Task: estimate the r2SCAN+rVV10 result for acetylacetone (enol) adsorbed on amorphous Si3N4 with 4.3 F and 4.3 NH per nm² (molecularly adsorbed at 0.86 per nm²) (remark: one small patch, and a learned potential made the glass; the surface is metastable, as it has a lower form).
Answer: closest H···O hydrogen-bonding contact, surface N-H as donor 2.15 Å